Simulation summary

Formula, Symmetry, Method, Result
rhombohedral Sn2Sb, R-3m, DFT (r2SCAN), bulk modulus B_0 34 GPa
monoclinic RbK2CoV2O8, C2/m, r2SCAN+rVV10, cell volume per atom 14.5 Å³/atom
tetragonal MgSn3Sb3As, P4mm, DFT (r2SCAN), shear modulus G 19 GPa; Young's modulus (Y) 49 GPa
tetragonal Be2SiS4, I-4, DFT (r2SCAN), bulk modulus B_0 71 GPa